clean TiN(100), reaction [C4H9S]* + WF6 → F* + [C4H9S]WF5 at a full inhibitor layer of butanethiol (bound by BuSH → C4H9S* + ½ H2; 5.6 per nm²), less one molecule per cell,, cell footprint 1.78 nm², gas pressure set to 10 Pa by transition-state theory on rev-vdW-DF2//r2SCAN+rVV10 (remark: not checked against measurements; from a constrained structure, not a true saddle; the reference layer relaxed to a lower form; the top may be a constrained point on the way into the layer; with estimated vibrations) => Arrhenius activation energy Ea with the adsorbed state as initial state, T = 400 °C 0.79 eV, log10 k_fwd (k_fwd in s⁻¹, adsorbed reactant) at 400 °C 4.9, log10 γ (γ = reaction probability per collision) at 400 °C -8.1
amorphous SiO2 surface with an OH density of 4.1 nm⁻², reaction [C6H5O3P]H* + MoO2Cl2 → [C6H5O3P]MoO2Cl* + HCl at a full inhibitor layer of phenylphosphonic acid (bound by PhPO3H2 + OH* → PC6H6O3* + H2O; 3.4 per nm²), less one molecule per cell,, cell footprint 1.45 nm², gas pressure set to 10 Pa by transition-state theory on rev-vdW-DF2//r2SCAN+rVV10 (remark: not checked against measurements; one patch of a glass that a learned potential made; the slab has a lower form; with estimated vibrations) => Arrhenius activation energy Ea with the adsorbed state as initial state, T = 400 °C 1.00 eV, log10 k_fwd (k_fwd in s⁻¹, adsorbed reactant) at 400 °C 5.8, log10 γ (γ = reaction probability per collision) at 400 °C -3.8
a-HfO2 (OH coverage 6.7 nm⁻²) after Ru(dmbd)(CO)3(g) → Ru(dmbd)(CO)2(ads) + CO(g), reaction Ru(dmbd)(CO)2* + H2 → Ru(dmbd)(CO)2(H2) (which leaves the surface), cell footprint 1.19 nm², gas pressure set to 10 Pa by transition-state theory on optB88-vdW//r2SCAN+rVV10 (remark: not checked against measurements; one patch of a glass that a learned potential made; the precursor's own reaction is doubtful) => Arrhenius activation energy Ea with the adsorbed state as initial state, T = 250 °C 0.64 eV, log10 k_fwd (k_fwd in s⁻¹, adsorbed reactant) at 250 °C 6.6, log10 of the reverse rate constant in s⁻¹ at 250 °C 9.7, Ea for desorption of the gaseous product (Arrhenius, 250 °C) 0.80 eV, log10 k in s⁻¹ for the product desorption step at 250 °C 10.1, log10 γ (γ = reaction probability per collision) at 250 °C -6.7
bare Cu(111) slab, reaction Ru(PhEt)(Et-chd) → Ru(PhEt)* + Et-chd* (Ru(PhEt)(Et-chd) = (1-ethyl-1,4-cyclohexadiene)(ethylbenzene)ruthenium), cell footprint 1.48 nm², gas pressure set to 10 Pa by transition-state theory on r2SCAN+rVV10 (remark: this method missed its lab check on sticking probabilities; a higher saddle may lie on the way; its electronic state is in doubt; the path was followed in a higher electronic state; the saddle covers only part of the step; the saddle may be that of another motion) => Arrhenius activation energy Ea with the adsorbed state as initial state, T = 250 °C 0.99 eV, log10 of the pre-exponential factor for the reaction from the adsorbed state in s⁻¹ at 250 °C 14.5, log10 k_fwd (k_fwd in s⁻¹, adsorbed reactant) at 250 °C 5.0, log10 of the reverse rate constant in s⁻¹ at 250 °C -2.9, log₁₀ of the forward reaction rate per surface site (s⁻¹) at 250 °C, back reaction ignored 3.2
bare Ru(0001) slab, reaction Ru(tmm)(CO)3 → Ru(tmm)(CO)2* + CO* (Ru(tmm)(CO)3 = tricarbonyl(trimethylenemethane)ruthenium) at a full inhibitor layer of phenol (bound by phenol → C6H5O* + ½ H2; 2.5 per nm²), less one molecule per cell,, cell footprint 1.57 nm², gas pressure set to 10 Pa by transition-state theory on r2SCAN+rVV10 (remark: not checked against measurements; with estimated vibrations) => Arrhenius activation energy Ea with the adsorbed state as initial state, T = 250 °C 0.30 eV, log10 of the pre-exponential factor for the reaction from the adsorbed state in s⁻¹ at 250 °C 13.1, log10 k_fwd (k_fwd in s⁻¹, adsorbed reactant) at 250 °C 10.2, log10 of the reverse rate constant in s⁻¹ at 250 °C 12.3, log₁₀ of the forward reaction rate per surface site (s⁻¹) at 250 °C, back reaction ignored 4.2